{"formula": "Ni guest atoms at the symmetric (101̄2)[12̄10] tilt boundary of hcp Ru", "case": "substitutional solute on the Ru site, 5.84 atoms nm⁻²", "xc": "r2SCAN", "nearest-neighbor Ni-Ru distance (shortest) [Å]": 2.46, "nearest-neighbor Ni-Ni distance (shortest) [Å]": 2.70, "Bader charge of the Ni solute [e]": 0.00, "change in grain boundary normal expansion with respect to the clean boundary [Å]": -0.22}
{"formula": "Mg-Au compound Mg₃Au", "sg": "P3̄c1", "case": "relaxed using the r2SCAN functional", "xc": "r2SCAN + Boltzmann transport with a constant mean free path", "remark": "this method missed its lab check; a component's sign depends on the scattering that is assumed; the bands' parts of the mean Hall coefficient nearly cancel, so unequal scattering could change even its sign", "ordinary RH (B ∥ a, B → 0, 295 K) [×10⁻¹⁰ m³/C]": 1.32, "ordinary Hall resistivity per unit field ρH/B at 295 K for weak B along c (negative for electron-like conduction) [×10⁻¹⁰ m³/C]": -1.49, "low-field ordinary Hall constant at 295 K, averaged over field directions (positive if hole-like) [×10⁻¹⁰ m³/C]": 0.385}
{"formula": "methylated amorphous SiO2 (a model of SiOCH), with 2.8 Si-CH3 and 1.4 OH per nm²", "case": "reaction OH* + PhCOOH → C7H5O2* + H2O (PhCOOH = benzoic acid), 1.45 nm² cell, gas at 10 Pa", "xc": "transition-state theory on optB88-vdW//r2SCAN+rVV10", "remark": "not checked against measurements; one patch of a glass that a learned potential made; the slab may have a lower form", "Ea for desorption of the gaseous product (Arrhenius, 250 °C) [eV]": 0.42, "log10[k_des(product) (s⁻¹)] at 250 °C": 10.5}
{"formula": "substitutional H on one Al site 4.0 Å below the Al-terminated Al₃Ta(110) surface", "case": "H sits at the side of the vacancy, whose formation is included", "xc": "BEEF-vdW on rescaled rev-vdW-DF2 geometries", "remark": "the same calculation in rev-vdW-DF2 missed its lab check on pure metals", "substitution energy (H taken from gaseous ½ H2, Al returned to solid Al) [eV]": 2.00}
{"formula": "gaseous PCl2(SH)⁻", "case": "doublet, anion of: dichloro(sulfanyl)phosphine", "xc": "ωB97X-D3(BJ)", "zero-point energy [eV]": 0.328, "harmonic frequency of the softest vibrational mode [1/cm]": 89, "maximum harmonic wavenumber ν̃_max [1/cm]": 2744}
{"formula": "Cl on O's site in amorphous In-Ga-Zn oxide (In:Ga:Zn = 5:1:6)", "case": "at an O site originally bonded to Ga at 1.84 Å, In at 2.06 Å, In at 2.16 Å", "xc": "HISS", "remark": "a learned potential made the glass; not checked against measurements; one site in one model", "energy of reaction of ½Cl₂ with the oxygen vacancy of charge 0 to give a filled site of charge +1 (Fermi level at the bottom of the conduction band, negative if energetically favourable) [eV]": -0.71, "energy of reaction of ½Cl₂ with the oxygen vacancy of charge +2 to give a filled site of charge +1 (Fermi level at the bottom of the conduction band, negative if energetically favourable) [eV]": -2.18}
{"formula": "O⁻ formation from gaseous RuO₂F₂ by electron-induced ion-pair dissociation, leaving RuOF₂⁺", "xc": "ωB97M-V//ωB97X-D3(BJ)", "remark": "not checked against measurements; unsure, as CCSD(T) disagrees; a ground state's spin is unsure", "reaction threshold energy from thermochemistry at 0 K [eV]": 12.61}
{"formula": "theta-Al₂O₃", "sg": "C2/m", "case": "fluorine–vacancy defect pair (F_O–V_O), ground-state structure at each charge state q", "xc": "HSE06", "remark": "not checked against measurements", "lowest diagonal component of the elastic dipole tensor in its principal axes, for charge state +1 and a Fermi level at the valence band edge (positive if it swells the crystal) [eV]": -4.4, "middle eigenvalue of the elastic dipole tensor, charge state +1, EF at the valence band maximum (positive for lattice expansion) [eV]": -0.8, "largest principal elastic dipole component, q = +1, Fermi level referenced to and set at the VBM (positive sign for lattice dilation) [eV]": 2.4}
{"formula": "bare amorphous HfO₂ surface", "case": "etch step *HfBr + HBr(g) → *HfBr-Br + H (on 1 O) (HBr splitting its H-Br bond; once the site has reacted with 1 HBr), 1.19 nm^2 surface supercell", "xc": "r2SCAN+rVV10", "remark": "one patch of a glass that a learned potential made", "hafnium-bromine distance in the transition-state geometry, for the bond that forms [Å]": 3.20, "r(Br-H) at the TS, bond broken [Å]": 1.83, "lower bound on the magnitude of the transition-state imaginary frequency [1/cm]": 21}
{"formula": "amorphous Al2O3 on amorphous In3GaZn2O8", "case": "O atom (bonded to 2 Zn at 1.95 to 1.96 Å and 2 In at 2.10 to 2.31 Å; 1.7 Å into the amorphous In3GaZn2O8 from the interface) in a stack", "xc": "HSE06 ΔSCF", "remark": "atoms' shifts narrowly missed their lab check; one small model of the interface", "O 1s XPS peak shift towards higher binding energy from the average position inside the amorphous In₃GaZn₂O₈ [eV]": 0.56}
{"formula": "Re(0001) with 3.8 F/nm² on the terrace", "case": "etch step *ReF2 + *F → ReF3(g) (the Re is an adatom, and takes F from the terrace), 1.05 nm^2 surface supercell", "xc": "RPBE//r2SCAN+rVV10", "remark": "not checked against measurements; a structure isn't fully relaxed", "activation energy of the reverse reaction, measured from the adsorbed products [eV]": 0.42}
{"formula": "gas-phase reaction CrO2Cl2 + NH3 → CrO2Cl(NH2) + HCl", "xc": "ωB97M(2)//PBE0-D3(BJ)", "remark": "not checked against measurements; the barrier from the reactants' complex may be much higher", "ΔH^‡ at 298 K for one step, referenced to isolated reactants [kJ mol⁻¹]": 78.1}
{"formula": "a-TiO₂ with a surface OH coverage of 4.1 per nm²", "case": "reaction [C2H3O2]* + Ru(tmm)(CO)3 → [C2H3O2]Ru(tmm)(CO)2* + CO (Ru(tmm)(CO)3 = tricarbonyl(trimethylenemethane)ruthenium) at a full inhibitor layer of acetic acid (bound by AcOH + OH* → C2H3O2* + H2O; 4.1 per nm²), 1.46 nm² periodic slab, gas held at 10 Pa", "xc": "transition-state theory on ωB97M-V//r2SCAN+rVV10", "remark": "not checked against measurements; an unconfirmed saddle; its electronic state is in doubt; one patch of a glass that a learned potential made; with estimated vibrations", "log10 of the site-normalised net rate (s⁻¹) at 150 °C, parallel reactions not considered": -12.9, "log10 of the site-normalised net rate (s⁻¹) at 250 °C, parallel reactions not considered": -10.6, "log10 of the site-normalised net rate (s⁻¹) at 350 °C, parallel reactions not considered": -9.0}
{"formula": "β-Si₃N₄", "case": "native nitrogen interstitial, charge -2, spin 1/2, about C1 symmetry, nucleus: Si with 5 N at 1.75 to 1.89 Å, 1.83 Å from the atom with the most spin", "xc": "HSE06", "remark": "this charge is never the stable one; the isotropic part lacks core polarization", "smallest-magnitude principal value of the ²⁹Si hyperfine tensor [MHz]": 6.40, "middle principal silicon-29 HFC value by magnitude [MHz]": 14.0, "largest-magnitude principal component of A(²⁹Si) [MHz]": 14.7}
{"formula": "reaction TiCl4* + SiI3* → TiCl3* + SiClI3* on Si-terminated TiSi(210) (axes b < c < a)", "xc": "RPBE//rev-vdW-DF2", "remark": "an adsorbate has partly split; close to its periodic image, so may depend on the cell's size; only an estimate, as no saddle converged", "barrier height from the separately adsorbed reactants [eV]": 1.60}
{"formula": "hydrogenated amorphous carbon (a-C:H) with 36% H (modelled as C96H54)", "case": "one NH3 molecule, at one cell's bottleneck, centred 1.77 Å from the nearest atom of the undisturbed glass, closest contact H to H 1.65 Å, at the transition state", "xc": "r2SCAN+rVV10", "remark": "the glass is a bond-switching model; for the intact gas, which may also react with the glass", "7th highest harmonic normal-mode frequency of the gas species with the glass network fixed [1/cm]": 550, "8th highest harmonic normal-mode frequency of the gas species with the glass network fixed [1/cm]": 520, "9th highest harmonic normal-mode frequency of the gas species with the glass network fixed [1/cm]": 350, "10th highest harmonic normal-mode frequency of the gas species with the glass network fixed [1/cm]": 320, "11th highest harmonic normal-mode frequency of the gas species with the glass network fixed [1/cm]": 190}